Cd3ZnS2Te2 (space group R3m), (0001)-plane biaxial strain: +1%, cell clamped out of plane / Stillinger-Weber (force field) / strain energy per atom 2.037 meV/atom / half-trace of the in-plane stress tensor (compression negative) 1.160 GPa
NaSb3O4Br2 (space group Amm2) / r2SCAN / computed minimum direct energy gap 2.934 eV